First-principles data

Task: estimate the DFT (PBEsol) result for O1 Te1 V1 (No. 31) (keeping the VOSe lattice).
Answer: total magnetic moment per atom 0.56 μB/atom

Task: estimate the DFT (r2SCAN) result for InGaSe2 (R3m).
Answer: theoretical E_gap 0.75 eV

Q: What does DFT (PBE) give for B2 Fe5 Si1 (No. 140)?
A: The average volume per atom is 9.8 Å3/atom.

Q: What does hybrid DFT (HSE06) give for InB5N6 (P-62m)?
A: The theoretical E_gap is 4.42 eV.

Task: estimate the DFT (PBEsol) result for BaPbHf2S6 (P4/mmm).
Answer: average volume per atom 23.8 Å3/atom

Q: What does LAK give for Hf1 Mo3 N4 (No. 123)?
A: The DOS(EF) is 0.674 states/eV per atom.

Task: estimate the DFT (LDA) result for SrCuNiAs2 (I-4m2) (-3% uniaxial strain along [100]).
Answer: DOS(EF) 0.397 states/eV per atom

Q: What does hybrid DFT (HSE06) give for a sheet of HfSnS2Se2 (+2% uniaxial strain in its plane, at right angles to a shortest lattice vector) (remark: doubtful)?
A: The ionization potential (IP) is 6.60 eV.